Computed values

We ran DFT (PBEsol) on the band of the Si-O stretch of OH bonded to Si (mixed with the bend of OH bonded to Si; motion of the slab's own bonds; 3 modes per cell) at the reacting site before the step O-H* + SiPh(OMe)3 → O-SiPh(OMe)2* + MeOH on alpha-cristobalite SiO₂ (101) surface carrying 4.9 × 10¹⁴ single silanols/cm² (computational cell 1.6 nm² in area) (remark: not checked against measurements; rough, from few k-points) and found that its in-plane IR intensity per cell (x + y) is 450 km/mol.

We ran DFT (PBEsol) on the band of the bend of GeH bonded to Ge and two Si (2 modes per cell) at the reacting site after the step SiH4(g) → SiH3* + H* (at the two atoms of one dimer (bare Ge and bare Ge)) on H/Si(001)-(2×1) (fully covered apart from the reacting sites) (computational cell 2.4 nm² in area) (remark: not checked against measurements; the product may have lower forms; rough, from few k-points) and found that its in-plane IR intensity per cell (x + y) is 640 km/mol.